DFT (PBEsol) run on PtPd₂Al intermetallic [Fmmm, #69] finished: density of states within about 0.4 eV of the Fermi level = 0.589 states/eV per atom
DFT (r2SCAN) run on Pd₃InSn₂ intermetallic [P6̄m2, #187] finished: density of states within about 0.4 eV of the Fermi level = 0.485 states/eV per atom
DFT (r2SCAN) run on LaMnAl₆ intermetallic [P4/mmm, #123], AFM, alternating (100) planes finished: density of states within about 0.4 eV of the Fermi level = 0.419 states/eV per atom, largest spin moment on one atom = 2.939 μB, energy relative to the ferromagnetic start = 93.45 meV per Mn atom
GAM run on VMoB2 [Cc] finished: density of states within about 0.4 eV of the Fermi level = 0.453 states/eV per atom
DFT (PBEsol) run on Nb3Mn5Co3Zn [P3m1] finished: density of states within about 0.4 eV of the Fermi level = 1.172 states/eV per atom, spin polarisation near the Fermi level = -3.38 %, largest spin moment on one atom = 0.685 μB
DFT (r2SCAN) run on lithium manganese zirconium selenide Li₂MnZrSe₄ [P2/m, #10], spin-unpolarized finished: density of states within about 0.4 eV of the Fermi level = 0.772 states/eV per atom, energy relative to the ferromagnetic start = 2681 meV per Mn atom
r2SCAN+D3(BJ) run on ordered Zr₀.₂Ti₀.₈Se₂ [P3̄m1, #164], at a pressure of 2 GPa finished: density of states within about 0.4 eV of the Fermi level = 0.298 states/eV per atom
MS0 run on Sc₅MnPd₄ intermetallic [P4/mmm, #123], FM finished: density of states within about 0.4 eV of the Fermi level = 0.730 states/eV per atom, spin polarisation near the Fermi level = -22.30 %
DFT (PBEsol) run on V2Ta3Nb2C7 [R3m], +2.4% uniaxial strain along [0001], other dimensions held finished: density of states within about 0.4 eV of the Fermi level = 0.414 states/eV per atom, energy relative to the unstrained cell = 9.980 meV/atom, uniaxial stress, positive in tension = 12.65 GPa
DFT (PBEsol) run on iron lead germanide FePbGe [P4/mbm, #127] finished: density of states within about 0.4 eV of the Fermi level = 0.709 states/eV per atom, spin polarisation near the Fermi level = -28.54 %, largest spin moment on one atom = 1.739 μB, energy relative to the Ima2 order = -9.694 meV/atom
vdW-DF2 run on BaSn₆ intermetallic [Cmcm, #63] finished: density of states within about 0.4 eV of the Fermi level = 0.348 states/eV per atom
rev-vdW-DF2 run on Pt₃Se₆Te₂Ti [P3m1, #156], constrained to the HfPt₃Se₆Te₂ lattice finished: density of states within about 0.4 eV of the Fermi level = 0.450 states/eV per atom, spin polarisation near the Fermi level = 7.99 %, largest spin moment on one atom = 0.147 μB